First-principles data

When Y₃H₃I₂ClBr₃ in Cm is calculated with rVV10, the bulk modulus B is 29 GPa. When Sr₂Zn₃O₅ in Immm is calculated with DFT-PBEsol, the bulk modulus B is 120 GPa. When CsY₂TlSe₄ in P-6m2 is calculated with PET-MAD-S 1.6 (machine-learned potential), the bulk modulus B is 38 GPa. We ran DFT-r2SCAN on TiNb2Ir9 in P-3m1 and found that its bulk modulus B is 335 GPa. We ran DFT-r2SCAN on Sc3CoNi2 in P4/mmm (remark: doubtful) and found that its bulk modulus B is 110 GPa. We ran DFT-PBEsol on Fr₄Ag₃AuS₄ in C2/m and found that its bulk modulus B is 9 GPa. We ran PET-OMat-S (machine-learned potential) on NaInTe₂ in I-42d and found that its bulk modulus B is 21 GPa. We ran PET-MAD-S 1.6 (machine-learned potential) on Cd₆SSeTe₄ in P3m1 and found that its bulk modulus B is 41 GPa. We ran PET-OMat-S (machine-learned potential) on HfZrMoRh in P4mm and found that its bulk modulus B is 160 GPa. We ran MACE-MPA-0 (machine-learned potential) on Mn₂NiPt₉ in P-3m1 and found that its bulk modulus B is 235 GPa. We ran DFT-PBEsol on TaNbMo₃ in I4mm and found that its bulk modulus B is 247 GPa. When MnCoRuSn in Pmmm is calculated with MACE-MPA-0 (machine-learned potential), the bulk modulus B is 190 GPa.